First-principles data

(0001) face of beta-Si3N4 carrying 6.0 NH2 sites and 6.0 NH sites per nm², band of the antisymmetric C-H stretch of CH3 bonded to N (the lower in wavenumber of 2 such; 3 modes per cell) at the reacting site after the step N-H* + Hf(NMe2)4 → N-Hf(NMe2)3* + HNMe2, simulation cell of 1.5 nm²; DFT-PBEsol (remark: not checked against measurements; the product may have lower forms); infrared intensity (per cell, field normal to the surface) 120 km/mol
hydrogen-terminated silicon (111) with one Si-H bond per top-layer atom, etch step (*Si)GeHCl2 → *SiH + GeCl2(g) (GeCl2 leaving), in-plane cell area of 1.15 nm²; RPBE//r²SCAN+rVV10 (remark: r2SCAN+rVV10 missed its lab check on desorption); reaction energy (to the separated products) 0.06 eV; desorption energy of the gaseous product -0.09 eV
gas-phase dissociative ionization e⁻ + CF3CF=CHF → CF3CFCF⁺ (rearranged) + H + 2 e⁻, parent molecule: (Z)-1,2,3,3,3-pentafluoropropene; ωB97M-V//ωB97X-D3(BJ); thermochemical threshold energy at 0 K 12.28 eV
wurtzite GaN (P63mc), Ga on N's site, charge -1, spin 1/2, about Cs symmetry, nucleus: Ga with 3 N at 1.94 to 1.99 Å and 1 Ga at 2.22 Å, 2.22 Å from the atom with the most spin, mean of 2 alike; DD-PBE0 on HSE06 geometries (remark: the isotropic part lacks core polarization); isotropic ⁶⁹Ga hyperfine coupling a 211 MHz; axial ⁶⁹Ga hyperfine coupling b (A∥ = a + 2b) 23.0 MHz
gas-phase reaction GaCp3 → GaCp2 + Cp; a collision-limit estimate on r²SCAN-D4//PBE0-D3(BJ) (remark: not checked against measurements; a species has a lower, rearranged form); log10 of an upper bound on the high-pressure rate constant in s⁻¹ (200 °C) -4.8; log10 of an upper bound on the high-pressure rate constant in s⁻¹ (300 °C) -0.2; log10 of an upper bound on the high-pressure rate constant in s⁻¹ (400 °C) 2.9
gas-phase reaction Hf(SiH3)Cl3 → HfCl3 + SiH3; CCSD(T)//PBE0-D3(BJ) (remark: not checked against measurements); bond dissociation enthalpy at 298 K 255.1 kJ/mol
bare Ru(0001) versus methylated amorphous SiO2 (a model of SiOCH), with 2.8 Si-CH3 and 1.4 OH per nm², initial uptake of bis(ethylcyclopentadienyl)ruthenium after the inhibitor chlorotrimethylsilane (100 Pa; a layer with a one-molecule gap in each cell wherever it stays), precursor at 10 Pa; transition-state theory on r²SCAN+rVV10 (no better than guessing on published processes) (remark: this method missed its lab check on sticking probabilities; first steps on ideal surfaces, not a film's selectivity; one patch of a glass that a learned potential made; the slab may have a lower form; this approach missed its lab check on selectivity; uptake on Ru(0001) may be too high; uptake on SiOCH may be too high); log10 of the uptake rate on Ru(0001) over that on SiOCH (250 °C) 18.6; log10 of the uptake rate on Ru(0001) over that on SiOCH (350 °C) 15.6
bulk CuCl (F-43m), etch reaction CuCl(s) + 2 CNCH3(g) → CuCl(CNCH3)2(g); r²SCAN+rVV10; overall reaction energy per atom removed -0.81 eV
the reaction CH* → C* + H* on Ni/Si-terminated NiSi(111) precovered with 7.8 Si per nm², 1.16 nm² cell; harmonic transition-state theory on optB88-vdW//rev-vdW-DF2 (remark: the same calculation in rev-vdW-DF2 missed its lab check on clean surfaces' barriers; the surface itself rearranges); log10 of the forward rate constant in s⁻¹ (200 °C) -7.9; log10 of the forward rate constant in s⁻¹ (300 °C) -4.2; log10 of the forward rate constant in s⁻¹ (400 °C) -1.6; log10 of the backward rate constant in s⁻¹ (300 °C, per site at unit coverages) -0.9
Al(CH3)F adsorbed on the Al/Ni termination of NiAl(110); rev-vdW-DF2; net Bader charge on the adsorbate 0.27 e; work function change on adsorption (one adsorbate per 0.94 nm²) -0.16 eV; highest harmonic wavenumber of the adsorbate 3016 cm-1
reaction iPr-dad* → CH3CH(CH2)NCHCHNCH(CH3)CH3* + H* on Ni-terminated δ-Ni2Si(100) (axes b < a < c), iPr-dad: 1,4-diisopropyl-1,4-diazabutadiene; r²SCAN+rVV10//rev-vdW-DF2 (remark: the same calculation in rev-vdW-DF2 missed its lab check); activation barrier from the adsorbed reactant 1.36 eV; energy of the transition state relative to the gas-phase reactant -1.76 eV
4H-carborundum, Mg incorporated on the Si sublattice, 4H polytype, charge -2, on the Si site with 4 C at 1.88 to 1.89 Å, atom: Si with 4 C at 1.81 to 1.91 Å, 3.1 Å from the defect; HSE06 ΔSCF on r²SCAN geometries (remark: such values missed their lab check; the frozen core may make Si's shifts 10 to 20% too large); core-level Si 2p binding-energy shift (relative to the same site in the perfect crystal) -0.98 eV; core-level Si 2p binding-energy shift (relative to the mean over Si's sites in the perfect crystal) -0.96 eV